* I-42d CuGaTe2(110) on Cmcm AgCuS(010): r²SCAN+rVV10 work of separation 0.477 J/m², shortest distance across 2.29 Å, interface dipole -0.535 eV
* TaTi on amorphous Al2O3: r2SCAN (remark: a learned potential made the glass; this method failed a lab check: effective work function on HfO₂) effective work function 3.74 eV
* Au(111) on MgCN2(01-12): r²SCAN+rVV10 shortest distance across 2.63 Å, interface dipole 0.807 eV
* Co2Si/Ge(110) interface: r²SCAN with HSE06 band edges electron barrier 0.431 eV, hole barrier 0.221 eV